At the LDA level, neutral antisite Ba on the Bi sublattice (Ba_Bi) in BaAu₃Bi₃ (space group P6₃/m) (28 atoms per supercell, pure elements as reference) (remark: doubtful: it includes the strain energy of another functional's geometry) shows a formation energy of -1.91 eV.

At the r2SCAN level, a neutral Te-site vacancy (V_Te) (2-fold site) in Ga₂Te₃ (space group Cm) (Te-rich case, periodic cell with 35 atoms) shows a formation energy of 1.29 eV.